Compound  Space group  Case  Functional  Remark  Result
La2O3(0001) (hexagonal, bare surface)  -  top La atom (originally bonded to 6 O) carrying 3 Cl and 2 CO (the surface has 3 H on its O atoms), simulation cell with a 1.20 nm² cross-section parallel to the surface  r²SCAN+rVV10  a state may be metastable  Bader charge of the La atom 2.12 e; total Bader charge of the ligands -2.34 e; outward displacement of the La atom 1.40 Å; length of the La atom's shortest bond to the surface 2.32 Å; number of the La atom's remaining bonds to the surface 3
the transition state of the gas-phase protolysis MoHCp2I + HI → MoCp2I2 + H2  -  singlet path  ωB97X-D3(BJ)  -  Mo-H distance (breaking bond) 2.64 Å; Mo-H Mayer bond order (breaking bond) 0.14; H-I distance (breaking bond) 2.70 Å; H-I Mayer bond order (breaking bond) 0.03; Mo-I distance (forming bond) 3.63 Å; Mo-I Mayer bond order (forming bond) 0.33
zinc-blende Si0.5Ge0.5  #216  Mn(i) center, an ordered alloy, charge +2, spin 5/2, about Td symmetry, nucleus: Mn with 4 Si at 2.51 to 2.52 Å and 6 Ge at 2.83 Å, part of the defect and with the most spin  hybrid DFT (HSE06)  transition-metal guests' couplings missed their lab check; the orbital term is left out, and may be large  principal ⁵⁵Mn hyperfine value (smallest in size) -92.3 MHz; principal ⁵⁵Mn hyperfine value (middle in size) -92.3 MHz; principal ⁵⁵Mn hyperfine value (largest in size) -92.3 MHz; core-polarization part of the isotropic ⁵⁵Mn hyperfine coupling -210 MHz
a-In2O3  -  O atom (bonded to 4 In; 3.04 Å from the defect) at an O vacancy holding one H (charge +1; as H on metal; the missing O was bonded to 4 In; nearest metals In at 2.3 Å, In at 2.4 Å, In at 2.5 Å, In at 2.5 Å and In at 3.0 Å)  HSE06 on r²SCAN geometries  such values missed their lab check; a learned potential made the glass  quadrupole coupling C_Q of ¹⁷O 0.71 MHz
monoclinic hafnia  -  N(O)-Sc(Hf) complex, charge +1, spin 1/2, on the O site with 3 Hf at a mean 2.08 Å, about C1 symmetry, nucleus: O with 1 N at 1.39 Å, 2 Hf at 2.25 to 2.26 Å and 1 Sc at 2.26 Å, 1.39 Å from the atom with the most spin  PBEsol on HSE06 geometries  -  isotropic ¹⁷O hyperfine coupling a -5.88 MHz; axial ¹⁷O hyperfine coupling b (A∥ = a + 2b) -22.1 MHz; quadrupole coupling eQVzz/h of ¹⁷O -10.8 MHz; net spin on the atom (in its Voronoi cell) 0.128 electrons
hydroxylated α-cristobalite SiO2(101) (single silanols, 4.9 OH/nm²)  -  reaction Al-O-H* + Sn(NMe2)4 → Al-O-Sn(NMe2)3* + HNMe2 (next cycle's ligand exchange; following O-H* + AlMe3 → O-AlMe2* + CH4 and then O-AlMe2* + H2O → O-AlMe(OH)* + CH4 and then O-AlMe(OH)* + H2O → O-Al(OH)2* + CH4; the grafted Al is bonded to one O and one OH of the surface), calculated in a cell of 1.63 square nanometers  RPBE//r²SCAN+rVV10  not checked against measurements; the starting surface has a lower form  reaction energy (from the separated reactants to the separated products) -0.45 eV; reaction energy (from the separated reactants to the separated products, at the best site found) -0.62 eV; reaction energy (from the separated reactants to the adsorbed products, before desorption) -0.22 eV; desorption energy of the gaseous product -0.23 eV
shorted capacitor of wurtzite Al0.67Sc0.33N (0001) on Pt(111) and under Ti(0001)  -  8 cation planes thick, ordered alloy with zigzag chains of the rarer cation, fcc Pt and hcp Ti strained to fit the film, single domain, polarized toward the top interface, planes counted from the interface that the polarization points away from  r²SCAN+rVV10  not checked against measurements; an electrode reconstructed; an interface reacted  out-of-plane polar cation-anion offset in cation plane 1 0.41 Å; out-of-plane polar cation-anion offset in cation plane 2 0.48 Å; out-of-plane polar cation-anion offset in cation plane 3 0.48 Å; out-of-plane polar cation-anion offset in cation plane 4 0.48 Å; out-of-plane polar cation-anion offset in cation plane 5 0.46 Å; out-of-plane polar cation-anion offset in cation plane 6 0.47 Å
amorphous indium gallium zinc oxide with an atomic ratio of In:Ga:Zn = 1:1:2  -  O atom (bonded to 1 In, 1 Ga and 2 Zn; 3.51 Å from the defect) at interstitial H (charge +1; as a hydroxyl; nearest metals Zn at 2.3 Å, Zn at 2.4 Å, Ga at 2.8 Å, Zn at 3.1 Å and Ga at 3.2 Å)  HSE06 on r²SCAN geometries  such values missed their lab check; a learned potential made the glass  quadrupole coupling C_Q of ¹⁷O 4.16 MHz
tetragonal (P42/nmc) ZrO2 with Sn on 6.25% of the cation sites  -  clamped to the polar phase's (001) plane at 0% biaxial strain, in its own lowest orientation, one quasi-random Zr30Sn2O64 cell  DFT (PBEsol)  the same calculation in r2SCAN+rVV10 missed its lab check  energy relative to the polar Pca21 film 28.3 meV per formula unit
wurtzite aluminum nitride  -  Ca(Al)-v(N) complex, charge +1, spin 1/2, about Cs symmetry, nucleus: Al with 3 N at 1.82 to 1.85 Å, with the most spin, mean of 2 alike  r²SCAN on HSE06 geometries  the isotropic part lacks core polarization  isotropic ²⁷Al hyperfine coupling a 103 MHz; axial ²⁷Al hyperfine coupling b (A∥ = a + 2b) 16.4 MHz
Si2H6 adsorbed on the mixed cobalt/silicon-terminated (100) face of CoSi already covered with 3.4 CH2CHCH2 species per square nanometer  -  1.17 nm² of surface per periodic cell  rev-vdW-DF2  this method missed its lab check on clean surfaces; the layer rearranges into a higher form than its reference, and a lower one may exist; an adsorbed state may be short-lived; it may split as it lands  adsorption energy (negative if bound) -1.68 eV; change in adsorption energy from the clean surface (positive if weaker) 0.58 eV
(0001) GaN capped with Al2SiO5  -  added O atom (bonded to 1 H at 0.96 Å, 1 Ga at 1.89 Å and 1 Al at 1.96 Å; 0.9 Å into the amorphous Al2SiO5 from the interface at the Ga face (0001) of GaN) at a Ga dangling bond (backed by three N) with added OH (charge 0; 0.2 Å into the amorphous Al2SiO5 from the interface at the Ga face (0001) of GaN) in a stack  hybrid DFT (HSE06)  one small model of the interface  intrinsic-atomic-orbital (IAO) charge of O (ground state) -0.73 e
cubic yttria  #206  Ni(Y) center, 6-fold O-coordinated Y site, mean distance 2.28 Å, total magnetic moment 1 μB for q = -2 and 0 μB for q = -3, metastable configuration for q = -3  HISS  it has rearranged away from the named sites; a lower electronic state was found; one charge would lose its carrier to a band; one vibration describes it poorly; such barriers missed their lab check, and real ones can be far lower  classical capture barrier from the configuration-coordinate curves (electron capture at charge -2) 0.56 eV; Marcus capture barrier (electron capture at charge -2) 0.51 eV
Mo3Al  #223  Li(Al) center, chemical potentials bounded by the elemental phases or spontaneous vacancy formation, competing compounds not considered  optB86b-vdW on r²SCAN geometries  not checked against measurements  solution energy (Mo-rich, Li from bulk Li) 1.06 eV; solution energy (Al-rich, Li from bulk Li) 1.97 eV
molybdenum disilicide  -  step running along the [1-10] direction on the (110) facet, C11b structure, vicinal (3 3 -2), 11.7 Å terraces, unreconstructed step one layer high, third-lowest-energy termination in PBEsol at the middle of the chemical-potential range, least coordinated Mo has 5 neighbours, Si-poor step (−1 Si atom per period vs bulk plus terraces), Si atoms with 8 neighbours within 3.13 Å, averaged  DFT (PBEsol)  -  outward displacement from the bulk site (normal to the vicinal surface) -0.03 Å; mean change in its bond lengths from the bulk -0.1 %
monoclinic ZrO2  P21/c  Sc on Zr's site next to interstitial H, charge 0  DFT (r2SCAN)  such values missed their lab check  initial-state O 1s binding-energy shift from the perfect crystal (one atom 3.1 Å from the defect's centre, the lower in value of 2 sorts there) -0.16 eV; initial-state O 1s binding-energy shift from the perfect crystal (one atom 3.1 Å from the defect's centre, the higher in value of 2 sorts there) 0.05 eV; initial-state O 1s binding-energy shift from the perfect crystal (one atom 3.2 Å from the defect's centre) 0.00 eV; initial-state O 1s binding-energy shift from the perfect crystal (one atom 3.6 Å from the defect's centre) 0.02 eV; initial-state O 1s binding-energy shift from the perfect crystal (one atom 3.7 Å from the defect's centre) 0.04 eV; initial-state O 1s binding-energy shift from the perfect crystal (one atom 5.3 Å from the defect's centre) 0.16 eV
Ir  Fm-3m  Mn-C pair (Mn on Ir's site and interstitial C), 108-site supercell, 4.32 Å apart, sharing 1 host neighbour, C beside 6 Ir  DFT (r2SCAN)  not checked against measurements; the functionals find different magnetic states  binding energy (positive if they attract) 0.062 eV
sapphire (aluminum oxide)  -  Co(Al) center, charge -1, spin 3/2, about C3 symmetry, nucleus: Al with 6 O at 1.81 to 1.99 Å, 3.18 Å from the atom with the most spin, mean of 3 alike  DD-PBE0 on HSE06 geometries  -  quadrupole coupling eQVzz/h of ²⁷Al -3.99 MHz; net spin on the atom (in its Voronoi cell) 0.001 electrons
layered hexagonal (held flat) AlN with Ca on 2.08% of the cation sites and O on 2.08% of the anion sites  -  stress-free, one quasi-random Al47CaN47O cell  DFT (r2SCAN)  the same calculation in HSE06 missed its lab check  calculated band gap (counting any defect levels) 3.87 eV
bare β-Ga2O3(010)  -  ordered monolayer of the amine C4H11N (R-NH2 → RNH2*, R = butyl), 2.91 molecules per nm², 2 per cell  rev-vdW-DF2  this kind of calculation missed its lab check; such changes were mostly too negative; includes a rearrangement of the surface  change in work function on coating (the step in the vacuum level, with no band bending) -1.73 eV
the aqueous oxidation of the Ge-Si bond of Ge(OSiH3)2(SiH3)-SiH3 (a cluster model of SiGe under its native oxide) by H2O2  -  3 further explicit waters, etchant at 1 mol/L, multistep oxidation  PBE0-D3(BJ)/SMD//B3LYP-D4  this method missed its lab check; the change with temperature is unreliable; ωB97M-V's barriers for Ge and SiGe are far above those from measured etch rates  log10 of the Eyring rate per bond in s⁻¹ (80 °C, 1 mol/L of etchant) -1.8
tetragonal (P42/nmc) HfO2 with La on 12.5% of the cation sites and compensating vacancies on 3.12% of the O sites  -  clamped to the polar phase's (001) plane at +2% biaxial strain, in its own lowest orientation, one quasi-random Hf28La4O62 cell  DFT (r2SCAN)  not checked against measurements; the tetragonal cell is distorted, and is tetragonal only on average  mean optical permittivity 4.58
gaseous Ca(O2CH)2  -  name: bis(formato)calcium  binary-encounter-Bethe (BEB) theory on G0W0 levels//ωB97X-D3(BJ)  not checked against measurements  electron energy at the peak of the ionization cross section 88 eV
V_O in a-In-Al-Zn-O (In:Al:Zn = 3:1:2)  -  site-averaged  DFT (r2SCAN)  a learned potential made the glass; not checked against measurements; the RPA puts such levels lower in energy; some of its traps are shallow in r2SCAN, and may ionise in a larger cell  transition level below conduction band (+2/0) -0.46 eV; transition level below conduction band (+2/0, after any downhill hop at each charge) -0.62 eV; transition level below conduction band (+2/0, with both charges kept at one site) -0.25 eV
cleavage of CH3CH2OH* into CH3CHOH* and H* on the (111) face of rhodium predosed with 2.5 Me-amd per square nanometre  -  1.57 nm² cell, Me-amd: N,N'-dimethylacetamidinate  r²SCAN+rVV10//rev-vdW-DF2  the same calculation in rev-vdW-DF2 missed its lab check on clean surfaces' barriers; the slab's lower magnetic state isn't used  activation barrier from the adsorbed reactant 0.75 eV; reverse activation barrier from the separately adsorbed products 0.95 eV
clean InP(110) surface after uptake of 2.0 O atoms/nm²  -  reaction O(g) → O(surface), simulation cell with a 1.47 nm² cross-section parallel to the surface  r²SCAN+rVV10  this method missed its lab check on metals; a rebuilt layer, which a real surface needn't reach  mean reaction energy (from zero up to this coverage) -5.70 eV
AlH(CH3)2 adsorbed on Al-terminated θ-CuAl2(001) precovered with 6.8 I per nm²  -  1.46 nm² cell  r²SCAN+rVV10//rev-vdW-DF2  the same calculation in rev-vdW-DF2 missed its lab check on clean surfaces; the surface itself rearranges; an adsorbed state may be short-lived; it binds differently on the clean surface  change in adsorption energy from the clean surface (positive if weaker) 0.55 eV
gaseous Mg(SiH3)Cl  -  name: chloro(silyl)magnesium  binary-encounter-Bethe (BEB) theory on G0W0 levels//ωB97X-D3(BJ)  not checked against measurements  electron-impact ionization rate coefficient (Maxwellian electrons, kT = 2 eV) 4.2e-16 m³/s; electron-impact ionization rate coefficient (Maxwellian electrons, kT = 3 eV) 3.4e-15 m³/s; electron-impact ionization rate coefficient (Maxwellian electrons, kT = 5 eV) 2.1e-14 m³/s; electron-impact ionization rate coefficient (Maxwellian electrons, kT = 10 eV) 9.7e-14 m³/s
bare Ni(111)  -  ordered monolayer of the amine C10H6F17N (R-NH2 → RNH2*, R = 1H,1H,2H,2H-perfluorodecyl), 2.75 molecules per nm², 1 per cell  rev-vdW-DF2  not checked against measurements; uncertain by about 0.2 μB  change in the ferromagnetic slab's spin moment on coating -0.3 μB per molecule
Pca2₁ HfO2 with 6.25% Gd on cation sites, compensated by vacancies on 1.56% of O sites  -  0% biaxially strained (001) film, disorder represented by a single Hf30Gd2O63 SQS, concerted polarization flip via Pbcm as the oxygens pass between cations from one side of their plane to the other  HSE06 on r²SCAN+rVV10 geometries  not checked against measurements  switching barrier 188.7 meV per formula unit
platinum dialuminide  #225  V_Al–S complex, S adjacent to 4 Pt and 6 Al  DFT (r2SCAN)  -  vibrational energy ħω of S in the fixed host (lowest of three modes) 24 meV; vibrational energy ħω of S in the fixed host (middle of three modes) 24 meV; vibrational energy ħω of S in the fixed host (highest of three modes) 24 meV
interstitial O near the interface of amorphous SiO2 on amorphous InGaZnO4  -  4.7 Å into the amorphous InGaZnO4 from interface 1, bonded to 1 In + 1 O + 1 Zn at charge +2, bonded to 1 Ga + 1 In + 1 Zn at charge -2  hybrid DFT (HSE06)  one site in one model  net spin moment (charge state 0) 0.00 μB; length of the O atom's shortest bond, to O (charge state 0) 1.451 Å; intrinsic atomic orbital (IAO) charge of the O atom (charge state 0) -0.56 e